formula  symmetry  functional  frequency of the lowest Γ-point optical mode (negative values denote imaginary frequencies) [1/cm]
AlIrAgCu  P3m1  r2SCAN  59.84